When Cu3Ni in R-3m is calculated with LDA, the density of states within about 0.4 eV of the Fermi level is 0.635 states/eV per atom.

We ran r²SCAN on a neutral tungsten vacancy defect (VW) (site 3 of 6) in TaTiW14 in Cmmm (simulation box of 32 atoms) and found that its density of states within about 0.4 eV of the Fermi level is 0.489 states/eV per atom.

When TaMoRu5Co in I4mm is calculated with LDA, the density of states within about 0.4 eV of the Fermi level is 1.038 states/eV per atom.

When a ruthenium-for-molybdenum substitution (RuMo) in γ-molybdenum monocarbide (1 of 18 replaced) is calculated with r2SCAN+SOC, the density of states within about 0.4 eV of the Fermi level is 0.194 states/eV per atom.

When a neutral sulfur vacancy defect (VS) (site 2 of 3) in MoS3TaTe in Imm2 (simulation box of 24 atoms) is calculated with r2SCAN+rVV10 (remark: doubtful: the cells may differ in a second way, such as a distortion that only some of them made, so their differences needn't come from the stated change), the density of states within about 0.4 eV of the Fermi level is 0.385 states/eV per atom.

When a nitrogen-for-carbon substitution (NC) (next to 4 Ge) in C3Ge6Si5 in Cm (1 of 6 replaced) is calculated with HSE06, the density of states within about 0.4 eV of the Fermi level is 0.083 states/eV per atom.

We ran HSE06 on a neutral Si vacancy in TaSiTe in P4/nmm (24-atom cell) and found that its density of states within about 0.4 eV of the Fermi level is 0.411 states/eV per atom.

We ran rev-vdW-DF2 on Si6Ti3V4Zr3 in Amm2 and found that its density of states within about 0.4 eV of the Fermi level is 0.694 states/eV per atom.

When tellurium at a substitutional site (TeSn) in diamond cubic elemental tin (1 of 32 replaced) is calculated with optB86b-vdW (remark: doubtful), the density of states within about 0.4 eV of the Fermi level is 0.243 states/eV per atom.

We ran r2SCAN+SOC on a neutral tin vacancy defect (VSn) in Ge5Sn in P-3m1 (simulation box of 36 atoms) and found that its density of states within about 0.4 eV of the Fermi level is 0.168 states/eV per atom.

We ran r2SCAN+SOC on a hafnium-for-zirconium substitution (HfZr) in N3YZr2 in P-3m1 (1 of 8 replaced) and found that its density of states within about 0.4 eV of the Fermi level is 0.276 states/eV per atom.

We ran r2SCAN+rVV10+SOC on AuNSr6 in C2/m and found that its density of states within about 0.4 eV of the Fermi level is 0.722 states/eV per atom.

We ran r²SCAN on a neutral platinum-on-palladium antisite defect (PtPd) (site 3 of 4) in Nb2Pd9Pt in P4/mmm (simulation box of 24 atoms) and found that its density of states within about 0.4 eV of the Fermi level is 0.469 states/eV per atom.

When a neutral gallium vacancy defect (VGa) in FeGaMnRu in R3m (simulation box of 32 atoms) is calculated with BEEF-vdW, the density of states within about 0.4 eV of the Fermi level is 0.895 states/eV per atom, the spin polarisation near the Fermi level is -13.14 %, the net spin moment of the cell is 1.989 μB and the largest spin moment on one atom is 2.538 μB.

When a neutral Pt vacancy (site 3 of 4) in Pt9Sn2Bi in P4/mmm (24-atom cell) is calculated with r2SCAN+SOC, the density of states within about 0.4 eV of the Fermi level is 0.447 states/eV per atom.

We ran optPBE-vdW on a molybdenum-for-manganese substitution (MoMn) in L12 MnNi3 in Pm-3m (1 of 8 replaced) and found that its density of states within about 0.4 eV of the Fermi level is 1.054 states/eV per atom, its spin polarisation near the Fermi level is 13.00 %, its net spin moment of the cell is 32.05 μB and its largest spin moment on one atom is 3.277 μB.

We ran BEEF-vdW on Fe4Pd3Pt in Cmmm and found that its density of states within about 0.4 eV of the Fermi level is 0.723 states/eV per atom, its spin polarisation near the Fermi level is -56.77 % and its largest spin moment on one atom is 2.896 μB.

We ran SOGGA on Hf2Ge in I4/mcm and found that its density of states within about 0.4 eV of the Fermi level is 0.438 states/eV per atom.

We ran vdW-DF-cx on Cs2IrFCl5 in I4mm and found that its density of states within about 0.4 eV of the Fermi level is 0.636 states/eV per atom, its spin polarisation near the Fermi level is -35.92 % and its largest spin moment on one atom is 0.602 μB.

We ran PBEsol on a neutral nickel-on-aluminum antisite defect (NiAl) (14-fold site) in Al8MgNi4 in C2/m (simulation box of 26 atoms) and found that its density of states within about 0.4 eV of the Fermi level is 0.396 states/eV per atom.

We ran r²SCAN on a neutral cobalt vacancy defect (VCo) (next to 6 Co, 4 Ga and 4 Ge) in Co3Ga2Ge in Cmmm (simulation box of 24 atoms) and found that its density of states within about 0.4 eV of the Fermi level is 0.438 states/eV per atom, its spin polarisation near the Fermi level is 10.51 %, its net spin moment of the cell is 6.433 μB and its largest spin moment on one atom is 0.919 μB.

We ran PBEsol on an iron-for-vanadium substitution (Fe_V) in paramontroseite vanadium(IV) oxide (1 of 8 replaced) (remark: doubtful: the cell isn't fully relaxed) and found that its density of states within about 0.4 eV of the Fermi level is 0.526 states/eV per atom, its spin polarisation near the Fermi level is 58.74 %, its net spin moment of the cell is 4.829 μB and its largest spin moment on one atom is 0.832 μB.

We ran PBEsol on neutral interstitial hydrogen (H_i) in Mg3RuSc4 in P4/mmm (simulation box of 32 atoms) and found that its density of states within about 0.4 eV of the Fermi level is 0.830 states/eV per atom.

When Ba2ZnSi3 in Fmmm is calculated with LDA, the density of states within about 0.4 eV of the Fermi level is 0.441 states/eV per atom.